amorphous indium-zinc oxide (5:1 In:Zn), O atom (bonded to 4 In at 2.10 to 2.49 Å), defect-free, melt-quenched sample 6 by HSE06 on r2SCAN geometries (remark: such values missed their lab check; a learned potential made the glass) → quadrupole coupling C_Q of ¹⁷O -3.27 MHz
NbN (space group P-6m2), Bi migration by the vacancy mechanism, on N's site, paired with a vacancy of N by r2SCAN (remark: not checked against measurements) → solute-vacancy binding energy (positive if they attract) 0.56 eV
fluorine-covered α-cristobalite SiO2(101) at 4.9 F atoms/nm², etch step (*O)2SiF2 + CF3(g) → (*O)SiF2(CF3) + *O• (CF3• breaking the Si-O back bond, from the Si side; once the site has reacted with 1 HF), 1.63 nm² slab model by r2SCAN+rVV10 (remark: charges from the smooth valence density) → total Bader charge of the atoms that came from the gas (at the transition state) -0.71 e, total Bader charge of the atoms that came from the gas (with the products adsorbed) -0.72 e
amorphous gallium-zinc oxide (5:1 Ga:Zn), O atom (bonded to 3 Ga; 3.92 Å from the defect) at an O vacancy (charge +2; the missing O was bonded to 4 Ga; nearest metals Ga at 2.0 Å, Ga at 2.1 Å, Ga at 2.3 Å, Ga at 2.4 Å and Ga at 3.6 Å) by LAK on r2SCAN geometries (remark: such values missed their lab check; a learned potential made the glass) → quadrupole coupling C_Q of ¹⁷O 5.08 MHz
Si–F cleavage through H3PO4-assisted water attack on Si(OH)3-F in aqueous solution, explicit solvation by 3 further H2O, 1 mol dm⁻³ etchant, by an associative mechanism by PBE0-D3(BJ)/SMD//B3LYP-D4 (remark: this method missed its lab check) → Gibbs energy of the first intermediate relative to the separated reactants (adduct, 25 °C) 36.7 kJ/mol, Gibbs energy of the product complex relative to the separated reactants (25 °C) 21.4 kJ/mol
α-alumina, Rh_Al, charge +1, spin 1/2, about C1 symmetry, nucleus: O with 3 Al at 1.89 to 2.05 Å and 1 Rh at 1.98 Å, 1.98 Å from the atom with the most spin, mean of 2 alike by HSE06 → principal ¹⁷O hyperfine value (smallest in size) 2.13 MHz, principal ¹⁷O hyperfine value (middle in size) 4.15 MHz, principal ¹⁷O hyperfine value (largest in size) -11.7 MHz, core-polarization part of the isotropic ¹⁷O hyperfine coupling 2.36 MHz
cubic osmium monosilicide (OsSi) (space group #221), free-standing 2.29 nm thick (110) film, decomposed using atomic-sphere projections, conduction along [001] at 300 K, film of 11 atomic planes by r2SCAN → share of the ballistic conductance (layer 1 from the top, Os/Si) 18.8 %, share of the ballistic conductance (layer 2 from the top, Os/Si) 8.4 %, share of the ballistic conductance (layer 3 from the top, Os/Si) 7.7 %, share of the ballistic conductance (layer 4 from the top, Os/Si) 6.2 %, share of the ballistic conductance (layer 5 from the top, Os/Si) 6.0 %, share of the ballistic conductance (layer 6 from the top, Os/Si) 6.1 %
initially bare Si(100), with buckled dimers (p(2×2)), after adsorbing 1.7 N per nm², 1.18 nm² cell by rev-vdW-DF2//r2SCAN+rVV10 (remark: a rebuilt layer, which a real surface needn't reach; r2SCAN+rVV10 missed its lab check on level shifts) → shift of the vacuum level from the unmodified surface (against the potential deep in the slab) -0.07 eV
shorted capacitor of wurtzite Al0.67Sc0.33N (0001) on Al(111) and under Ru(0001), 8 cation planes thick, ordered alloy with zigzag chains of the rarer cation, fcc Al and hcp Ru strained to fit the film, abrupt single-domain model, polarized away from the top interface by HSE06 band edges on the r2SCAN+rVV10 line-up (remark: this method missed its lab check) → electron barrier (interface that the polarization points away from) 1.68 eV, electron barrier (interface that the polarization points toward) 1.37 eV, hole barrier (interface that the polarization points away from) 2.44 eV, hole barrier (interface that the polarization points toward) 2.75 eV
ligand-exchange pathway from WOF4 + SiH2Cl2 to WH(O)F3 + SiHCl2F in the gas phase by PW6B95-D3(BJ)//ωB97X-D3(BJ) (remark: not checked against measurements) → reaction enthalpy at 298 K -9.9 kJ/mol
initially clean ZrN(100) after adsorption of 7.2 O atoms per nm², removal of one surface atom as ZrO2(g), A = 0.84 nm² per surface cell by r2SCAN+rVV10 (remark: not checked against measurements; a rebuilt layer, which a real surface needn't reach; an upper bound; the slab may be too thin) → removal energy (at the easiest site found, with any ligands taken from the surface) 9.36 eV
lone Zr ad-atom on Mo(211) by transition-state theory on r2SCAN+rVV10 (remark: this method missed its lab check on barriers; the slab's magnetism may be an artefact) → rate per path of hopping in the easiest direction (25 °C) 320000 s⁻¹, rate per path of hopping in the easiest direction (100 °C) 7.8e+06 s⁻¹, rate per path of hopping in the easiest direction (250 °C) 2.9e+08 s⁻¹, rate per path of hopping in the easiest direction (400 °C) 2.2e+09 s⁻¹
bare ZnO(10-10) in the wurtzite structure, ordered monolayer of the sulfonic acid C8H18O3S (R-SO3H → RSO3* + H*, R = octyl, H* on a surface anion), coverage 2.98 molecules nm⁻², 1 per surface cell by optB88-vdW on rev-vdW-DF2 geometries (remark: this kind of calculation missed its lab check; such changes were mostly too negative) → change in work function on coating (the step in the vacuum level, with no band bending) 0.11 eV
amorphous indium-zinc oxide (1:5 In:Zn), O atom (neighbours Zn at 1.94 Å (which has 4 O), Zn at 1.94 Å (4 O), In at 2.06 Å (5 O)), no defects, quench #6, broadening = 1 eV, energy calibrated to expt. ZnO peak by r2SCAN with a full core hole (remark: not checked against measurements; a learned potential made the glass) → peak cross-section of the O K-edge absorption (the only peak) 1.02 Mb
interstitial H in amorphous In-W oxide (In:W = 5:1), 165-atom sample no. 2 by HSE06 (remark: a learned potential made the glass; not checked against measurements; the RPA puts such levels lower in energy) → transition level below conduction band (+1/-1, between each charge's most stable site, counting only the hydride at -1) -0.73 eV, transition level below conduction band (+1/-1, between each charge's most stable site) -0.36 eV
Zn4SeS3 (space group P-43m), interstitial As, an ordered alloy by r2SCAN → distance from the As atom to its nearest neighbour, Zn (charge +1) 2.29 Å, distance from the As atom to its nearest neighbour, S (charge 0) 2.15 Å, distance from the As atom to its nearest neighbour, S (charge -1) 2.22 Å
gas-phase ligand-exchange TS for Sn(CH3)3Cl + Al(CH3)3 → Sn(CH3)4 + Al(CH3)2Cl, reaction path with 2S+1 = 1 by ωB97X-D3(BJ) → magnitude of the imaginary frequency 141 cm-1, total Hirshfeld charge on the first reactant's atoms 0.14 e
bilayer of GaSe-type GaInSe2 (Se-Ga-In-Se from the bottom) sliding from AbbA BccB to AbbA CaaC stacking, site letters run upward through the stack, cations lowercase and anions uppercase by r2SCAN+rVV10 → lattice constant (fixed at the lone layer's) 3.873 Å
reaction MoCp2* → Mo(cyclo[CCHCHCHCH])(Cp)* + H* on Si-terminated hexagonal MoSi2(10-11) by RPBE//rev-vdW-DF2 (remark: this method puts whole depositions too far uphill; the surface itself rearranges) → reaction energy (each species adsorbed separately) -0.61 eV
F-covered AlN(0001) (3 F per 4 topmost Al), surface F atom (bonded to Al; accepting an H bond from S; level with the adsorbate-free surface's top heavy atom; one of 5 alike) beside intact adsorbed EtSH, surface coverage 1.00 nm⁻² by PBEsol ΔSCF on r2SCAN+rVV10 geometries (remark: its lab check passed, but had no case like this; the slab has an unscreened polarization field; the slab's own field lowers the top's lines by roughly 0.55 eV against the substrate's; a bond of the surface opens) → core-level F 1s binding energy (from the vacuum level of the adsorbate-free surface, calibrated to one measured line) 690.50 eV
hydroxylated monoclinic HfO2(-111), with 2.3 terminal OH and 2.3 bridging OH per nm², reaction OH* + MeOH → OMe* + H2O (surface group's replacement), lateral cell size 1.31 nm² by transition-state theory on HSE06-D3(BJ)//r2SCAN+rVV10 (remark: not checked against measurements; the barrier may be largely the molecule's release from another site; the products lie above the transition state) → log10 of the rate constant of crossing the barrier in s⁻¹ (from the adsorbed state, 100 °C) 6.9, log10 of the rate constant of crossing the barrier in s⁻¹ (from the adsorbed state, 200 °C) 8.1, log10 of the rate constant of crossing the barrier in s⁻¹ (from the adsorbed state, 300 °C) 8.9, log10 of the rate constant of crossing the barrier in s⁻¹ (from the adsorbed state, 400 °C) 9.5
amorphous In-Ga-Zn-O (In:Ga:Zn = 1:4:1), Ga atom (neighbours O at 1.83, 1.90, 1.94, 1.99 and 2.05 Å; nearest metal Ga at 2.89 Å; 2.41 Å from the defect) at interstitial H (charge +1; as a hydroxyl; nearest metals Ga at 2.4 Å, Ga at 2.4 Å, Ga at 2.8 Å, Zn at 3.0 Å and Ga at 3.1 Å) by r2SCAN (remark: such values missed their lab check; a learned potential made the glass) → quadrupole coupling C_Q of ⁷¹Ga 21.7 MHz, field-gradient asymmetry η 0.59
a rearranged form of fluorinated rutile TiO2(110), with terminal F and bridging F, after replacing 2.6 O per nm² by 2 F each, 1.15 nm² cell by r2SCAN+rVV10 (remark: a rebuilt layer, which a real surface needn't reach; from a provisional projection; sensitive to the slab's thickness) → mean ICOHP of the intact back bonds to F, O before the modification (surface Ti bonded to 1 F of the added atoms) -4.24 eV, mean ICOHP of the intact back bonds to F, O after the modification (surface Ti bonded to 1 F of the added atoms) -4.41 eV
BH2 adsorbed on Ru(0001) precovered with 3.1 Me-amd per nm², 1.59 nm² cell, Me-amd: N,N'-dimethylacetamidinate by RPBE//rev-vdW-DF2 (remark: the same calculation in rev-vdW-DF2 missed its lab check on clean surfaces) → formation energy (against BH3(g) and H2(g)) -1.36 eV
NH4⁺-assisted cleavage by F⁻ of the Si–N bond in a Si(CH3)2(NH2)-NHSiH3 cluster representing SiCN in water, with 3 extra water molecules treated explicitly, 1 mol L⁻¹ preassembled etchant, via an associative pathway by ωB97M-V/C-PCM//B3LYP-D4 (remark: this method missed its lab check; in ωB97M-V/SMD it lies below a neighboring minimum, so is no barrier from that side) → Gibbs energy of the second transition state relative to the separated reactants (Si-N breaks, 25 °C) 38.7 kJ/mol
the aqueous equilibrium [NbO(OH)3(H2O)2] + C10H16N2O8 ⇌ [NbO(C10H13N2O8)(H2O)] + 4 H2O, ligand, in any protonation state: ethylenediaminetetraacetate by r2SCAN-D4/SMD//B3LYP-D4 with 12 explicit outer waters (remark: not checked against measurements, and ωB97M-V/SMD's mean absolute error on binding constants is 2.5 log units) → log10 of the equilibrium constant at 25 °C 7.7
gas-phase dissociation MoO2(NH2)(iPr-amd)⁻ → MoO2(NH2) + iPr-amd⁻, iPr-amd: N,N'-diisopropylacetamidinato by ωB97M-V//ωB97X-D3(BJ) (remark: not checked against measurements) → dissociation energy at 0 K 2.93 eV
Zn2SnO4 (P4122):Ge_Zn 12.5%, 3.1×10²¹ cm⁻³, periodic array of neutral dopants, site beside 4 O, at the undoped r2SCAN lattice, site symmetry 2 by r2SCAN (remark: not checked against measurements; another form is close in energy, and other methods may prefer it) → lattice strain along c if the cell were freed 1.180 %, lattice strain perpendicular to c if the cell were freed 0.700 %, linear lattice strain per dopant density 2.79 Å³, calculated change in the band gap from the dopants' lattice strain alone -0.117 eV
6-cation-layer rutile (P42/mnm) TiO2(110) slab in vacuum, 2×1 in-plane supercell, bare slab, 1 Ta replacing Ti plus 1 N replacing O in a 38 Å² cell, dopants in the topmost cation layer by one-shot HSE06 on r2SCAN+rVV10 orbitals and geometries (remark: not checked against measurements; the k-mesh can miss a band edge) → ionisation energy (face near the dopants) 7.67 eV, ionisation energy (far face) 7.96 eV
Ca-Ge co-doped wurtzite GaN with 12.5% Ca and 12.5% Ge on the cation sites, zero stress, single Ga36Ca6Ge6N48 SQS, lowest-energy unconstrained switching path found, 48 f.u. reversed by r2SCAN+rVV10 (remark: not checked against measurements) → switching barrier 83.3 meV per formula unit
hexagonal tantalum nitride (TaN) (space group #187), free-standing 0.72 nm thick (0001) film, 5-atomic-layer slab, Ta termination on both surfaces, ordered H overlayer adsorbed on the upper one at a coverage of 6.7 atoms/nm², 300 K, current ∥ [1-100] by PBEsol on rescaled r2SCAN geometries (remark: not checked against measurements; functionals differ widely on its moments) → ballistic conductance per width 4.76 G₀/nm, ballistic conductance per cross-sectional area 0.513 ×10¹⁵ S/m², ratio to the bulk's ballistic conductance per area 11.1, ratio to the bulk's conductivity (at the same constant relaxation time) 9.97, ratio to the clean film's ballistic conductance (along the same crystal direction) 0.581
zinc-blende GaP (space group F-43m), Cd on Ga's site next to interstitial H, in its lowest form at each charge by HSE06 (remark: it may have changed its form; not checked against measurements) → change in formation energy at -2% biaxial strain in the (001) plane in the most favourable orientation (charge 0) 190 meV